Q: What does GGA-PBEsol give for the point defect Ru_Co in Mn2CoPdNi4 (Pmmm) (site fraction 1/4)?
A: The density of states within about 0.4 eV of the Fermi energy is 1.168 states/eV per atom, the degree of spin polarisation around EF is 15.26 %, the net spin magnetisation per cell is 35.67 μ_B and the maximum spin magnetic moment on a single atom is 3.039 μ_B.

Q: What does HSE06 give for the point defect Zr_Hf (11-fold site) in Hf6CoP2 (P31m) (site fraction 1/36)?
A: The density of states within about 0.4 eV of the Fermi energy is 0.473 states/eV per atom.